Computed values

HSE06 run on 4H-silicon carbide [P63mc], B–Si complex (BC–SiC), 4H polytype, charge 0, spin 1/2, on the quasi-cubic site of C and the quasi-cubic site of C, about C1 symmetry, nucleus: C with 4 Si at 1.88 to 1.90 Å, 6.15 Å from the atom with the most spin finished: isotropic ¹³C hyperfine coupling a = 14.1 MHz, axial ¹³C hyperfine coupling b (A∥ = a + 2b) = 4.07 MHz, net spin on the atom (in its Voronoi cell) = 0.040 electrons, net s spin on the atom (in its PAW sphere) = 0.003 electrons, net p spin on the atom (in its PAW sphere) = 0.021 electrons
PBEsol on HSE06 geometries run on C [Fd-3m], B on C's site next to Be on C's site, charge 0, spin 1/2, about Cs symmetry, nucleus: C with 4 C at 1.52 to 1.56 Å, 1.52 Å from the atom with the most spin (remark: probably depends on the cell's size) finished: isotropic ¹³C hyperfine coupling a = -1.86 MHz, axial ¹³C hyperfine coupling b (A∥ = a + 2b) = 2.09 MHz, net spin on the atom (in its Voronoi cell) = 0.013 electrons